Calculated properties

When Mn substituting for Ru at the Σ5 (210)[001] symmetric tilt grain boundary in RuAl with the CsCl structure (substitutional at the most open Ru site, one solute per 1.19 nm²) is calculated with DFT-r2SCAN (remark: not checked against measurements), the segregation energy from a substitutional site in bulk RuAl (negative if bound) is -0.62 eV.

When W substitution for Ru at the coincidence-lattice interface between RuAl(110) and O-terminated α-quartz SiO<sub>2</sub>(0001) (Γ = 1/1.26 atoms/nm², 10:6 interface supercell, twisted by 0°, SiO<sub>2</sub> lattice strained 1.1% and -1%) is calculated with DFT-PBEsol (remark: not checked against measurements; an idealized interface, with no sites tried inside the SiO2; the partner has distorted; the interface was relaxed in a higher electronic state), the segregation energy from a substitutional site in bulk RuAl (negative if bound) (most stable site) is -2.47 eV.

We ran DFT-r2SCAN on W substituting for Ru at the coincidence interface of RuAl(110) with Ti-terminated TiN(111) (substituting for Ru 3.3 Å from the interface plane, one solute atom per 1.64 nm², matched at 13:21 surface cells, rotated by 11.3°, TiN strained by 1.7% and -1.2%) (remark: not checked against measurements; an idealized interface, with no sites tried inside the TiN) and found that its segregation energy from a substitutional site in bulk RuAl (negative if bound) is 0.08 eV.